Computed values

formula	space group	case	theory	remark	result	expt.
BaCaGeS4	P21/m	-2% uniaxial strain along [100]	PET-OMat-S (machine-learned potential)	-	elastic strain energy 1.574 meV/atom; uniaxial stress (tension positive) -0.951 GPa	-
Cd3Mg5S4Se4	P3m1	-	r²SCAN0	-	theoretical bandgap 3.30 eV	-
Al3Fe2Mn	P4/mmm, #123	-	DFT (PBEsol)	-	magnetic moment per atom 0.53 Bohr magnetons per atom	-
CaLaTe4Y2	P2/m, #10	-0.8% strain applied along the [001] axis	DFT (PBEsol)	-	mean atomic volume 29.8 Å³ per atom	-
AgCa2Ni4Sb3	P-4m2, #115	-	DFT (PBEsol)	-	mean atomic volume 18.6 Å³ per atom	-
Br2O6Sb4Sr	I4/mmm, #139	+0.75% (001) biaxial strain	r²SCAN+D3(BJ)-ATM	-	mean atomic volume 18.0 Å³ per atom	-
Mn4PbSi3Sr2	Amm2, #38	-	PET-OMat-S (machine-learned potential)	without LO-TO splitting	highest optical phonon frequency at Γ 347 1/cm	-
AgF6TlV	F-43m, #216	-	DFT (PBEsol)	-	mean atomic volume 16.9 Å³ per atom	-
anti-ThCr2Si2-type BiEr2O2	-	external pressure of 2.5 GPa	r²SCAN+SOC	-	magnetic moment per atom 1.13 Bohr magnetons per atom	-
Cu5MgSn	P4/mmm, #123	-	rVV10	without LO-TO splitting	highest optical phonon frequency at Γ 310 1/cm	-
Cs2FGaH4	P4/mmm, #123	-	r2SCAN meta-GGA	-	directionally averaged hole effective mass (harmonic mean) 0.815 mₑ; optical transition energy (median) 8.649 eV	-
IrCuAl2	Cmme	-2.4% uniaxial strain along [010]	r2SCAN meta-GGA	-	mean atomic volume 13.1 Å³ per atom	-
NbS2Se6Sn3	P2/m, #10	-	r²SCAN+rVV10	-	formation energy -0.56 eV per atom	-
ordered ZnS0.5Se0.5	Cm, #8	-	DFT (PBEsol)	-	lowest optical-branch frequency at the BZ center (negative for an imaginary mode) 56.63 1/cm; mean high-frequency relative permittivity 6.608; zero-frequency electronic refractive index (directional average) 2.571	-
KO3Ta	Pm-3m, #221	-0.5% (110) biaxial strain	HSE06 hybrid DFT	-	conduction-band effective mass 0.40 mₑ	unstrained KO3Ta (perovskite, Pm-3m): electron mass = 0.8 m_e (density-of-states, Seebeck coefficient)
AsIn2Sn	P6_3/mmc, #194	-	DFT-LDA	doubtful: it includes the strain energy of another functional's geometry	formation energy -0.01 eV per atom	-
Hf5SSe4Te5	P3m1	on the lattice of Pt5SSe4Te5	rev-vdW-DF2	-	N(E) within ~0.4 eV of EF 0.299 states/eV per atom	-
Sr2MgPd4Sb3	P-4m2	-	r2SCAN meta-GGA	-	a-axis length 4.592 Å; lattice parameter c 10.82 Å; calculated density 7.209 g/cm3; mean nearest-neighbour distance 2.817 Å; distance from palladium to the closest atom in its first coordination shell 2.631 Å; largest Pd–ligand distance in the first coordination shell 2.690 Å	-
SeV3	I-42m, #121	-	r²SCAN+D3(BJ)-ATM	-	mean atomic volume 13.5 Å³ per atom	-
As3Cd2PPbSn	P1, #1	-	PET-OMat-S (machine-learned potential)	-	mean atomic volume 29.5 Å³ per atom	-
Co3Lu2NiSi4	C222, #21	-	HSEsol	-	N(E) within ~0.2 eV of EF 0.382 states/eV per atom	-
C10H4P2S2	P2_1/c, #14	-	rVV10	-	formation energy 0.23 eV per atom	-
HfS8Sn2Zr	C2/m, #12	-	r2SCAN meta-GGA	-	theoretical bandgap 0.72 eV	-
Co4Ge2Si2Ta3	Immm, #71	-	mBEEF	-	N(E) within ~0.4 eV of EF 0.487 states/eV per atom	-